When a free-standing (100) film of 8 cation layers cut from polar orthorhombic (Pmn21) HfO2 (indexed on a 3.4 × 5.1 × 3.8 Å cell, with 2 H2O taken up on each face per 39 Å² cell) is calculated with PBEsol on r²SCAN+rVV10 geometries (remark: not checked against measurements; sensitive to the arrangement of H), the magnitude of the difference between its faces' vacuum levels is 0.01 eV.
When a free-standing (100) slab of tetragonal (P42/nmc) Hf0.5Zr0.5O2 with 8 cation layers (Miller indices referred to a 3.6 × 3.6 × 5.2 Å cell, alternating Hf and Zr planes, 3 NH3 adsorbed per 37 Å² cell on each surface) is calculated with LDA on r²SCAN+rVV10 geometries (remark: not checked against measurements; some molecules are loosely bound and turn easily; sensitive to the arrangement of H), the magnitude of the difference between its faces' vacuum levels is 0.00 eV.